## MnCdSeTe (P3m1)
PET-OMat-S (machine-learned potential) results
cell volume per atom: 24.4 Å³ per atom

## ordered ScGa0.5Al0.5O3 (Cm)
GGA-PBE results
formation energy: -2.86 eV/atom

## AlCu (Pm-3m)
GGA-PBEsol results
mean density of states in a window of roughly ±0.2 eV centred on EF: 0.323 states/eV per atom
mean Fermi velocity ⟨vF⟩: 8.950 10⁵ m/s
energy relative to the P-1 phase: 68.05 meV atom⁻¹

## ordered ZnS0.6Te0.4 (R3m), uniaxial strain ε = -1% along [11-20]
GGA-PBEsol results
energy relative to the unstrained structure: 0.765 meV atom⁻¹
uniaxial stress (tension positive): -0.801 GPa